Computed values

elemental tin (Sn) in P63/mmc, (0001) face, slab thickness 3.8 Å, H-passivated
functional: GGA-PBE
ionization potential (IP): 4.97 eV

SbGaSe2Te in R3m, two-dimensional crystal, 2-layer stack
functional: optB88-vdW
remark: doubtful
work function Φ: 4.42 eV

In2GaScO6 in R3
functional: SevenNet-0 (machine-learned potential)
modulus of rigidity (Hill average): 55.81 GPa
Hill-averaged Young's modulus: 145.4 GPa
C11: 247.4 GPa
C12: 116.5 GPa
C13: 65.26 GPa
C33: 159.8 GPa

ordered AlP0.5As0.5(11-20) surface in R3m, 5.9 Å thick
functional: r²SCAN
ionization potential (IP): 5.67 eV

Ni2ScSi2(100) surface in I4/mmm, 7.6 Å thick
functional: PET-OMat-S (machine-learned potential)
surface energy σ: 1.78 J m⁻²

WMoSSe3 in P3m1, neutral Mo vacancy, 24-atom cell, from the pure elements
functional: r²SCAN+rVV10
remark: doubtful: it includes the strain energy of another functional's geometry
formation energy E_f: 5.50 eV

PbCl2-type calcium difluoride(010) surface, 8.9 Å thick
functional: PBEsol+D3(BJ)
theoretical energy band gap: 6.58 eV
experimental value: bulk CaF2 (Fm-3m): band gap 11.8 eV (indirect)

fluorite-type Al2Cu in Fm-3m, (110) surface, 16.4 Å film
functional: r²SCAN
surface energy σ: 1.45 J m⁻²

indium(III) phosphide (InP) in I-4m2, Sn_In center, -0.5% biaxial strain in the (001) plane, 1/16 doping
functional: PBE+D3
remark: doubtful: it includes the strain energy of another functional's geometry
energy of substitution: 0.85 eV

Ni2CoSi6 in P-3m1, neutral V_Si center (next to 1 Co and 3 Ni), 36-atom simulation cell, with respect to the elemental phases
functional: GGA-PBEsol
formation energy E_f: 1.86 eV

ordered Cd0.5Hg0.5S0.5Se0.5(11-20) surface in R3m, 6.4 Å thick
functional: GGA-PBE
electron affinity (EA): 4.35 eV

Al5Ni2(11-20) surface in R-3m, 7.0 Å thick
functional: revPBE
remark: doubtful
density of states N(E) averaged over approximately EF ± 0.2 eV: 0.510 states/eV per atom